## AsSbSe2Te, ultrathin sheet
PBE0@PBE results
remark: doubtful
electron affinity: 4.13 eV

## MgI2, ultrathin sheet
r²SCAN results
electron affinity: 2.47 eV